Calculated properties

crystal & space group & method & bipolar splitting energy [eV] \\
\hline
GeO$_{6}$V$_{2}$ & No. 2 & r2SCAN+U & 0.00 \\